- ordered HfSn0.5Ge0.5O4 [I-4m2, tetragonal], shear strain of +0.75% between the [110] and [001] directions: vdW-DF2 (remark: doubtful) harmonic average of the effective mass of holes over crystal directions 1.629 m_e